Computed values

Compound & Symmetry & System & Functional & Modulus of rigidity at low strain [GPa] \\
\hline
GaSb & F-43m & in shear on (001) along [110], other stresses relaxed & r²SCAN & 43 \\
SiC & P63mc & 6H phase, sheared along [2-1-10] on (0001), remaining stresses zero & r²SCAN & 176 \\